Computed values

amorphous In-Ga-Zn oxide (In:Ga:Zn = 2:1:2), O atom (bonded to 3 In and 1 Zn; 3.23 Å from the defect) at an O vacancy (charge +2; the missing O was bonded to 3 In; nearest metals In at 2.2 Å, In at 2.9 Å, In at 3.0 Å, Zn at 3.1 Å and Ga at 3.6 Å) | r2SCAN (remark: such values missed their lab check; a learned potential made the glass) | electric quadrupole coupling constant C_Q of the O-17 nucleus: -2.03 MHz | η (EFG): 0.26
CH2NHCHC* → CHNHCHC* + H* on Ni(111) | harmonic transition-state theory on RPBE//rev-vdW-DF2 | log10 of the rate constant of the forward reaction in s⁻¹ at 200 °C: 8.6 | log10 of the rate constant of the forward reaction in s⁻¹ at 300 °C: 9.4 | log10 of the rate constant of the forward reaction in s⁻¹ at 400 °C: 9.9 | log10(k_rev/s⁻¹) at 300 °C, per site at unit coverages: 8.1